| Crystal | Case | Method | Remark | Result |
|---|---|---|---|---|
| O interstitial close to the Si(001)/HfSiO4 interface | 0.8 Å into the Si from interface 2, the lower (001) face of Si against HfSiO4, bonded to 2 Si at charge 0, bonded to 1 Hf + 1 Si at charge -2, Fermi level at the VBM of Si, against O2 molecules | HISS | one site in one model; not checked against measurements | defect formation energy in charge state 0 -3.83 eV |
| adsorbed SiH3SiHSiH3 on Si-terminated Mo3Si(110) carrying 14.8 pre-adsorbed F per nm² | lateral cell area: 1.35 nm² | RPBE//rev-vdW-DF2 | the same calculation in rev-vdW-DF2 missed its lab check on clean surfaces; the surface itself rearranges; the layer rearranges into a lower form than its reference; may include a further rebuilding of the surface | E_f (vs. SiH4(g), H2(g)) 1.78 eV |
| hafnium on the gallium site near the interface of a-HfO2 on a-InGa3Zn2O8 | 1.3 Å into the amorphous InGa3Zn2O8 from interface 1, at a site bonded to 5 O, Fermi level at the VBM of amorphous InGa3Zn2O8, against hcp Hf and α-Ga | HISS | one site in one model; includes a wider rearrangement of the stack; not converged with the cell's size; a hybrid's energy for a metal is a doubtful reference; not checked against measurements | defect formation energy in charge state +1 -8.52 eV |
| near-interface oxygen vacancy in a-ZrO2/a-Al2O3 | 2.0 Å inside amorphous ZrO2 from interface 1, site with 3 bonds to Zr, E_F set at E_V of amorphous ZrO2, exchange with O2 molecules | HSE06 | one site in one model; the defect moves or rebonds away from this site; not converged with the cell's size; a lower structure may be missing; not checked against measurements | defect formation energy in charge state +2 -2.31 eV |
| CH2 adsorbed on CO-precovered Rh(111) with 9.9 CO per nm² | lateral cell area: 1.01 nm² | optB88-vdW//rev-vdW-DF2 | the same calculation in rev-vdW-DF2 missed its lab check on clean surfaces | E_f (vs. CH4(g), H2(g)) 1.10 eV; E_ads − E_ads(clean surface), positive if weaker 0.35 eV |
| CHC(O)CHCC on the Al/Ru-terminated (110) surface of RuAl | - | optB88-vdW//rev-vdW-DF2 | the same calculation in rev-vdW-DF2 missed its lab check | formation energy w.r.t. CH4(g) + H2O(g) + H2(g) 6.10 eV |
| interstitial chlorine in amorphous indium gallium oxide (In:Ga = 1:1) | relative to ½Cl2 with E_F at the conduction band minimum, for a site whose q = -1 configuration is chloride, Cl bridging two In atoms at 2.43 and 2.95 Å | HSE06 (relaxed in HSE06) | a learned potential made the glass; not checked against measurements; one site in one model | formation energy in charge state -1 -0.67 eV |
| C-for-Si substitution in the near-interface region of the SiO2/4H-SiC(11-20) stack | 2.0 Å into the amorphous SiO2 from interface 2, at a site bonded to 1 C + 3 O, Fermi level at the VBM of 4H-SiC, against graphite and Si | HSE06 | one site in one model; not checked against measurements | defect formation energy in charge state +1 5.34 eV; defect formation energy in charge state 0 6.48 eV |